DFT results

| compound | symmetry | case | functional | remark | result |
|---|---|---|---|---|---|
| AlGaPd₆Ba₂(112̄0) surface | R3̄ | t_film = 13.3 Å | HISS | - | theoretical E_gap 0.00 eV |
| Ga₁₃N₂ | R3̄m | - | PET-OMat-S (machine-learned potential) | - | mean atomic volume 20.5 Å3/atom |
| Cu₂SrSiS₄ | I4̄2m | - | PBEsol | - | Voigt–Reuss–Hill shear modulus 21.72 GPa; VRH-averaged elastic modulus E 58.71 GPa; C11 118.3 GPa; C12 77.89 GPa; C13 58.37 GPa |
| Bi₂BaO₄ | R3̄m | 2D sheet, thickness of 3 layers | r2SCAN+D3(BJ) | - | cleavage energy 0.35 J m⁻² |
| Hg₃Cd₂STe₄ | Cm | V_Hg⁰ defect (site 1 of 3), 30-atom host supercell, chemical potentials taken from the elemental phases | PET-MAD-S 1.6 (machine-learned potential) | - | defect formation enthalpy ΔH_f 1.37 eV |
| SnPtGe | F-43m | (110) surface, 6.6 Å film | r2SCAN | doubtful | DOS within ~0.2 eV of E_F 0.467 states/eV per atom |
| AlGaSe₃ | C2/m | 2D sheet, 1-layer slab | vdW-DF-C09 | - | theoretical E_g (direct) 1.868 eV |
| Ga₃N₂P | C2 | - | PET-MAD-S 1.6 (machine-learned potential) | - | ΔH_f -0.45 eV/atom |
| ScYSe₂(112̄0) surface | P3̄m1 | t_film = 9.5 Å | HSE06 | - | DOS within ~0.2 eV of E_F 0.550 states/eV per atom |
| AuBa₂P | R3̄m | - | PBEsol | - | mean atomic volume 34.8 Å3/atom |
| Rh₃MgB | Pm3̄m | Bᵢ⁰ defect, 35-site supercell | r2SCAN | - | maximum change in position of a host atom 0.314 angstrom |
| LiRbCl₂ | P4/nmm | - | PBEsol | - | ΔH_f -1.94 eV/atom |
| indium bismuthide | P4/nmm | - | LDA | - | DOS within ~0.4 eV of E_F 0.356 states/eV per atom |
| Zr2VTe6 | C2/m | - | LDA | - | DOS within ~0.4 eV of E_F 0.570 states/eV per atom; near-E_F spin polarization 51.17 %; largest atomic spin magnetic moment 1.737 Bohr magnetons |
| Zn₂Ir₄TiHf | P4/mmm | V_Zn⁰ defect (site 1 of 2), 32-site supercell | vdW-DF-cx | - | DOS within ~0.4 eV of E_F 0.260 states/eV per atom |
| ZnAg₂Ca₃(100) surface | Cmmm | t_film = 7.7 Å | PBEsol | - | theoretical E_gap 0.00 eV |